Simulation summary

According to r2SCAN, Y4Ga12Sn (Im-3m) has a first-neighbor distance r(Ga–Ga) of 2.69 angstrom, a d_NN(Ga–Sn) of 2.83 angstrom and a d_NN(Y–Ga) of 3.10 angstrom.
According to HSE06, Mg2CdSe3 (Cc) has a calculated E_gap of 2.89 eV.
According to r2SCAN, BeSnP2 (I-42d) has an ab-plane effective electron mass of 0.25 m_e and an electron m* (∥ c) of 1.9 m_e.
At the r2SCAN level, V4AlC2As (P-6m2) shows an optical reflectivity R at 450 nm of 46 %, an optical reflectivity R at 550 nm of 51 %, an optical reflectivity R at 633 nm of 52 % and an optical reflectivity R at 650 nm of 52 %.
According to r2SCAN, La2Ir4Ge3As (P-4m2) has a plasma energy of 3.36 eV, an RMS Fermi velocity of 4.70 ×10⁵ m/s, a figure of merit ρ_0λ of 21.3 ×10⁻¹⁶ Ω m², a smallest principal plasma frequency of 1.50 eV, a maximum plasma energy ħω_p of 3.97 eV and a resistivity–mean free path product along the best axis of 15.2 ×10⁻¹⁶ Ω m².
According to r2SCAN+U, CaFe2(SeO3)4 (P1) has a net magnetic moment μ of 0.00 μB/atom.
At the r2SCAN+rVV10 level, Rb2Ra2O3 (C2/m) shows a calculated lowest direct bandgap including spin-orbit interaction of 1.33 eV.
According to r2SCAN, Ni6SnTeSe (I4mm) has a μ_Se of 0.03 Bohr magnetons.
At the r2SCAN level, BiFeIO6 (P-31c) shows a 6s-projected electron count per Bi site in the occupied bands of 1.8, an occupied Bi 6s band center relative to the valence band maximum of -9.55 eV, a 6p-projected electron count per Bi site in the occupied bands of 1.2, an occupied Bi 6p band center relative to the valence band maximum of -5.40 eV, a 3d-projected electron count per Fe site in the occupied bands of 5.8 and an occupied Fe 3d band center relative to the valence band maximum of -4.56 eV.
At the r2SCAN level, Ba3Au2Zn (P4/mmm) shows a calculated band gap with SOC of 0.00 eV.
At the r2SCAN level, MgZr3Tc2 (P4/mmm) shows a ⟨V_Bader⟩(Mg) of 13.1 Å3, a ⟨V_Bader⟩(Zr) of 17.4 Å3 and a ⟨V_Bader⟩(Tc) of 24.9 Å3.
At the r2SCAN shifted to the HSE06 gap + spin-orbit coupling level, Tl2BiF5 (Immm) shows a long-wavelength index of refraction of 1.83, an electronic dielectric constant of 3.37, a refractive index at a wavelength of 589 nm of 1.89, a Δn (long-wavelength limit) of 0.072, a birefringence (λ = 589 nm) of 0.083 and an Abbe number of 20.
At the r2SCAN level, Y6RhO12 (R-3) shows a heat of formation of -3.19 eV per atom.
According to HSE06, CoBO3 (P-1) has a calculated E_g (direct) of 3.37 eV.
According to HSE06, RbLi2SbI6 (R-3) has a calculated E_g (direct) of 3.36 eV, a calculated band gap with SOC of 2.95 eV and a calculated lowest direct bandgap including spin-orbit interaction of 3.05 eV.
According to HSE06, K3Na3VCl8 (R-3m) has a calculated E_g (direct) of 4.23 eV.